Calculations on the elementary step Mo(NH3)(CO)* → Mo(CO)* + NH3* on the Mo/N termination of β-Mo2N(001) with RPBE//rev-vdW-DF2 (remark: this method puts whole depositions too far uphill; the program warned about an electronic state) yield a reaction energy with each species adsorbed separately of 0.41 eV.
Calculations on R-stacked bilayer WS2 halfway between the AbA BcB and AbA CaC stackings (stacking listed bottom to top, anions in uppercase, under an out-of-plane electric field D/ε0, positive pointing up, fixed atomic positions) with rev-vdW-DF2 (remark: not checked against measurements) yield an energy relative to AbA BcB stacking at 2 V/nm of 14.73 meV per unit cell.
Calculations on gas-phase TiH2F fragmenting into TiHF and atomic hydrogen with B2GP-PLYP-D3(BJ)//ωB97X-D3(BJ) (remark: not checked against measurements) yield an energy required to break the bond at T = 0 K of 2.61 eV.
With HSE06 on r²SCAN geometries, we obtain for a Ga atom (bonded to 4 O; 2.50 Å from the defect) at interstitial H (charge +1; as a hydroxyl; nearest metals Ga at 2.4 Å, Ga at 2.5 Å, Ga at 2.5 Å, Ga at 2.7 Å and In at 3.2 Å) in In-Ga-Zn oxide (amorphous, 1:3:2 metal atomic ratio) (remark: such values missed their lab check; a learned potential made the glass) a quadrupole interaction constant C_Q of the ⁷¹Ga nucleus of -29.1 MHz.